DFT results

GGA-PBE gives Co<sub>2</sub>Si<sub>2</sub>TiV [Pmn2<sub>1</sub>] an a of 3.622 Å, a b of 6.034 Å and a unit cell dimension c of 6.876 Å.
GGA-PBEsol predicts that ordered Mg<sub>0.8</sub>Zn<sub>0.2</sub>O [C2/m] has a hole effective mass (harmonic mean over directions) of 1.216 m0, a polycrystalline shear modulus in the Voigt-Reuss-Hill approximation of 112.2 GPa, a Hill-averaged Young's modulus of 274.5 GPa, a Poisson's ratio (Voigt–Reuss–Hill average) of 0.224 and a polycrystalline longitudinal sound velocity of 8.580 km s⁻¹.
LDA predicts that Zr replacing Ta (Zr<sub>Ta</sub>) in Co<sub>6</sub>TaTi [P4/mmm] (1 in 4) has an a of 3.539 Å, a unit cell dimension c of 7.049 Å, an average distance from the dopant site to its 12 nearest neighbors of 2.550 Å and a ΔV/V (per-atom volumes) of 0.722 %.
WC predicts that the (100) surface of HfSiO4 [P-421m] (4.5 Å film) has a CBM depth below vacuum of 3.02 eV.
GGA-PBEsol predicts that the (0001) surface of β-Sn3N4 [P63/m] (6.9 Å film) has a CBM depth below vacuum of 5.07 eV.
GGA-PBE gives the (100) surface of Au<sub>3</sub>CuSn<sub>4</sub> [C2/m] (5.5 Å film) a work function φ of 4.53 eV.
GGA-PBEsol predicts that Cu substituting for Ir in Mn2IrCoGe2 [P-6m2] (1 in 6) has a density of states within about 0.4 eV of the Fermi energy of 0.718 states/eV per atom, a spin polarisation of the electronic states near the Fermi level of -11.26 %, a total magnetic moment per cell of 36.56 Bohr magnetons and a highest spin magnetic moment among all atomic sites of 2.732 Bohr magnetons.
optB88-vdW gives neutral Mo on the Nb site (Mo<sub>Nb</sub>) in MoNbS<sub>4</sub> [P-6m2] (24-atom cell, from the pure elements) (remark: doubtful: it includes the strain energy of another functional's geometry) an E<sub>f</sub> of 0.38 eV.